Formula, Symmetry, Functional, Binding energy of the lowest singlet exciton by the Bethe-Salpeter equation [eV], Height of the first bright exciton above the lowest singlet [meV], Separation of the lowest singlet from the first that isn't dark [meV], Total oscillator strength of the first bright exciton [per nm³], Best-polarised oscillator strength of the first bright exciton [per nm³], Height of the lowest singlet exciton above the lowest triplet [meV]
RbAs₄O₆Br, #191, the Bethe-Salpeter equation (on r2SCAN's bands), 0.739, 0.000, 0.000, 6.42, 9.6, 451.6